We ran optB86b-vdW on r²SCAN geometries on diffusion of interstitial Cd in trigonal tungsten hemicarbide (W2C) [P-31m] (remark: not checked against measurements) and found that its migration energy in the (001) plane is 1.28 eV, its E_m (3D) is 3.13 eV and its solution energy at the highest saddle point, relative to bulk Cd is 8.15 eV.
When a Cr-for-Zr substitution (CrZr) in tetragonal zirconium(IV) silicate (ZrSiO4) [I4_1/amd] (dopant-favourable growth limit, (Δμ_Cr, Δμ_Zr) = (-4.49, -9.29) eV with respect to the elements) is calculated with r²SCAN with HSE06 band edges (remark: not checked against measurements), the formation energy in the +2 charge state with the Fermi level at the valence band maximum is 1.57 eV, the formation energy in the +1 charge state with the Fermi level at the valence band maximum is 1.92 eV, the formation energy in the 0 charge state with the Fermi level at the valence band maximum is 2.79 eV, the formation energy in the -1 charge state with the Fermi level at the valence band maximum is 4.67 eV, the formation energy in the -2 charge state with the Fermi level at the valence band maximum is 9.46 eV and the formation energy ΔE_f with the Fermi level at the center of the bandgap is 1.45 eV.
We ran r²SCAN on a Zn atom (bonded to 4 O; 3.93 Å from the defect) at an O vacancy (charge +2; the missing O was bonded to 1 Ga and 2 Zn; nearest metals Ga at 2.3 Å, Zn at 2.4 Å, Zn at 2.9 Å, Ga at 2.9 Å and Ga at 3.1 Å) in amorphous Ga-Zn oxide (Ga:Zn = 1:1) (remark: such values missed their lab check; a learned potential made the glass) and found that its C_Q(⁶⁷Zn) is -31.0 MHz and its quadrupolar asymmetry parameter η_Q is 0.35.
We ran r²SCAN on an In atom (bonded to 5 O; to 6 O without the defect; 2.29 Å from the defect) at an O vacancy holding one H (charge +1; as H on metal; the missing O was bonded to 3 In and 1 Ga; nearest metals Ga at 1.9 Å, In at 2.2 Å, In at 2.3 Å, In at 2.7 Å and Zn at 3.0 Å) in amorphous multicomponent oxide with In, Ga and Zn cations in a mole ratio of 3:1:2 (remark: such values missed their lab check, which had only other elements; a learned potential made the glass) and found that its indium-115 quadrupolar coupling C_Q is 90 MHz and its quadrupolar asymmetry parameter η_Q is 0.06.
We ran HSE06 ΔSCF on r²SCAN+rVV10 geometries on a surface O atom (bonded to 2 H and Ga; donating 2 H bonds to O; level with the adsorbate-free surface's top heavy atom) beside reacted hexafluoroacetylacetone (enol) (split into C5HF6O2 (with no bond to the surface) and H (on O)) on GaN(0001) slab with a mixed top termination of 75% Ga–OH and 25% Ga–H2O (surface concentration Γ = 0.95 nm⁻²) (remark: its lab check passed, but had no case like this; the slab has an unscreened polarization field; the surface is metastable, as it has a lower form; the slab's own field lowers the top's lines by roughly 0.2 eV against the substrate's; other products may be lower) and found that its BE(O 1s) relative to E_vac of the surface prior to adsorption (single-line experimental calibration) is 537.57 eV.
When the reaction O-Sn(tBu)(NMe2)2* + H2O → O-Sn(tBu)(NMe2)(OH)* + HNMe2 (co-reactant's ligand exchange; following O-H* + Sn(tBu)(NMe2)3 → O-Sn(tBu)(NMe2)2* + HNMe2; the grafted Sn is bonded to one O of the surface) on hydroxylated bixbyite In2O3(111), with 3.4 bridging OH per nm² (1.78 nm² cell) is calculated with transition-state theory on HSE06-D3(BJ)//r²SCAN+rVV10 (remark: r2SCAN+rVV10 missed its lab check on barriers; a higher saddle may lie on the way), the log rate (base 10, s⁻¹ per free site) with the gas at 1 Torr as the initial state, at 100 °C is -3.9, the log rate (base 10, s⁻¹ per free site) with the gas at 1 Torr as the initial state, at 200 °C is -2.7, the log rate (base 10, s⁻¹ per free site) with the gas at 1 Torr as the initial state, at 300 °C is -1.8, the log rate (base 10, s⁻¹ per free site) with the gas at 1 Torr as the initial state, at 400 °C is -1.2, the log10 of the surface reaction rate constant in s⁻¹, starting from the adsorbed state, at 100 °C is -3.1 and the log10 of the surface reaction rate constant in s⁻¹, starting from the adsorbed state, at 200 °C is 0.1.
We ran HSE on the complex formed by Bi at a substitutional site and C at a substitutional site (BiSi–CSi) in elemental silicon-I (minimum-energy configuration at every charge state) (remark: a charge isn't stable at this strain) and found that its change in defect formation energy at +2% biaxial strain in the (001) plane, most favorable orientation, charge state -1, Fermi level at the VBM is -108 meV.
When a Zn atom (bonded to 4 O; to 5 O without the defect; 2.79 Å from the defect) at an O vacancy (charge 0; the missing O was bonded to 2 Ga and 2 Zn; nearest metals Ga at 1.5 Å, Ga at 1.6 Å, Zn at 2.5 Å, Zn at 2.8 Å and Zn at 3.3 Å) in amorphous In-Ga-Zn oxide (In:Ga:Zn = 1:1:4) is calculated with r²SCAN (remark: such values missed their lab check; a learned potential made the glass; includes a lasting rearrangement of the glass), the C_Q(⁶⁷Zn) is 22.1 MHz and the quadrupolar asymmetry parameter η_Q is 0.67.
When the first intermediate in the aqueous cleavage of the Si-N bond of SiF3-NHSiF3 (a cluster model of silicon nitride) by HF2⁻ (3 further explicit waters, etchant at 1 mol/L, associative path; at this point: adduct) is calculated with ωB97M-V/SMD//B3LYP-D4, the Si-N WBO (bond to leaving group) is 0.71, the partial charge on the central Si from IAO population analysis is 2.00 e, the leaving-nitrogen IAO charge is -1.23 e and the Wiberg bond index (WBI) for the new Si-O bond is 0.58.
We ran r²SCAN on In at the Mo(110)/α-quartz SiO2(0001) coincidence interface with O-terminated SiO2 (ground-state solute site, one solute per 1.19 nm² of interface, lattice-matched at 17:6 surface cells with a 4.7° twist, SiO2 strained by -0.9% and -4.3%) (remark: an idealized interface, with no sites tried inside the SiO2; the partner has distorted) and found that its shortest In-Mo distance from the solute is 2.76 Å, its shortest In-O distance from the solute is 3.14 Å, its shortest In-Si distance from the solute is 3.45 Å, its Bader charge of the In solute is 0.12 e and its Voronoi volume of the In solute is 17.6 Å^3.
When a Cl atom (bonded to Hf, and to Si of the surface; one of 2 alike) of intact adsorbed HfCl4 on clean (11-20) surface of the 4H polytype of SiC (surface concentration Γ = 0.93 nm⁻²) is calculated with r²SCAN ΔSCF on r²SCAN+rVV10 geometries (remark: its lab check passed, but had no case like this), the BE(Cl 2p3/2) relative to E_vac of the surface prior to adsorption (single-line experimental calibration) is 205.29 eV.
When an antiparallel bilayer of H-WTe2 in AbA BaB stacking (stacking listed bottom to top, anions in uppercase) is calculated with optB86b-vdW (remark: not checked against measurements), the rigid-layer shear mode frequency is 16.3 cm⁻¹ and the rigid-layer breathing mode frequency is 23.7 cm⁻¹.
When the complex formed by a Ga-for-Al substitution and a Zn-for-Al substitution (GaAl–ZnAl) in wurtzite aluminium nitride (q = 0, S = 1/2, approximate Cs symmetry) is calculated with PBEsol on HSE06 geometries, the total aluminum spin population is 0.02 electrons, the total gallium spin population is 0.01 electrons, the total nitrogen spin population is 0.92 electrons and the total zinc spin population is 0.06 electrons.
We ran r²SCAN+rVV10//rev-vdW-DF2 on CH3 adsorbed on Mo(110) precovered with 1.8 CH2CHCHCH2 per nm² (1.12 nm² cell) (remark: the same calculation in rev-vdW-DF2 missed its lab check on clean surfaces; the layer has a lower arrangement that the search missed) and found that its adsorption energy ΔE_ads (exothermic negative) is -2.59 eV and its change in adsorption energy relative to the clean surface (positive = weaker binding) is 0.06 eV.
We ran LC-ωPBE-D3(BJ)/SMD//B3LYP-D4 on the aqueous oxidation of the Si-C bond of Si(OH)F2-CH2SiH3 (a cluster model of SiC or SiCO) by HO2⁻ (3 further explicit waters, etchant at 1 mol/L, multistep oxidation) (remark: this method missed its lab check; B3LYP-D4 and ωB97M-V disagree, so the saddle may be misplaced) and found that its maximum Gibbs energy rise from the reactants or any on- or off-path minimum to a later transition state at 25 °C is 149.3 kJ mol⁻¹ and its common logarithm of the transition-state theory (TST) rate per bond per second in 1 molar etchant at 25 °C is -13.4.
When rock salt-type ZnO:Na,Y (4.17% Na, 4.17% Y, relative to all cations) (stress-free, Zn44Na2Y2O48 SQS supercell, one configuration) is calculated with r²SCAN+rVV10, the average Bader charge of Zn is 1.33 e, the average Bader charge of Y is 2.17 e, the average Bader charge of Na is 0.85 e and the average Bader charge of O is -1.34 e.